First-principles data

Within transition-state theory on rev-vdW-DF2//r2SCAN+rVV10 (no better than guessing on published processes), the initial uptake of MoOCl4 with no inhibitor on clean Rh(111) vs. amorphous SiO<sub>2</sub> with 4.1 OH/nm² (precursor at 10 Pa) (remark: this method missed its lab check on sticking probabilities; first steps on ideal surfaces, not a film's selectivity; one patch of a glass that a learned potential made; the slab has a lower form; this approach missed its lab check on selectivity; uptake on Rh(111) may be too high) is found to have a log10 of the Rh(111)/SiO<sub>2</sub> uptake rate ratio at 250 °C of 2.3, a log10 of the Rh(111)/SiO<sub>2</sub> uptake rate ratio at 400 °C of 2.9 and a log10 of the Rh(111)/SiO<sub>2</sub> uptake rate ratio at 550 °C of 3.2.